## HoK$_3$O$_8$V$_2$ (space group #164)
DFT-HSE06 results
remark: 4f levels left out
theoretical least direct gap: 5.10 eV

## Hf$_3$K$_2$O$_8$ (space group #11)
r2SCAN0 results
theoretical least direct gap: 5.00 eV
density: 5.59 g/cm³
energy above competing phases: 63 meV/atom

## MoO$_6$RbSb (space group #76)
DFT-HSE06 results
theoretical least direct gap: 3.80 eV

## CdF$_5$Lu (space group #148)
PBE0 results
theoretical least direct gap: 7.26 eV
density: 6.87 g/cm³
energy above competing phases: 23 meV/atom

## Al$_2$N$_4$OSiW (space group #156)
DFT-HSE06 results
theoretical least direct gap: 2.14 eV

## Ga$_2$SnTe (space group #122)
DFT-HSE06 results
theoretical least direct gap: 0.70 eV

## SbSe$_2$Tl (space group #2)
DFT-HSE06 results
theoretical least direct gap: 1.38 eV
theoretical band gap with spin-orbit coupling: 1.26 eV
lab value: SbSe2Tl (monoclinic, P21): band gap = 0.82 eV (single crystal)

## P4Se3 (space group Pnma)
DFT-HSE06 results
theoretical least direct gap: 2.81 eV

## Y3ZrO6 (space group R-3)
DFT-HSE06 results
theoretical least direct gap: 1.06 eV

## MgO$_4$SrZn$_2$ (space group #31)
DFT-HSE06 results
theoretical least direct gap: 3.52 eV
theoretical band gap with spin-orbit coupling: 3.52 eV

## CsTaB2O6 (space group Pmn21)
DFT-HSE06 results
theoretical least direct gap: 5.27 eV
theoretical band gap with spin-orbit coupling: 4.93 eV

## nickel fluoride (space group #60)
DFT-HSE06 results
theoretical least direct gap: 6.16 eV
density: 4.84 g/cm³
energy above competing phases: 14 meV/atom
lab value: NiF2 (P42/mnm): band gap = 9.0 eV, density = 4.72 g/cm³ (pycnometry in benzene)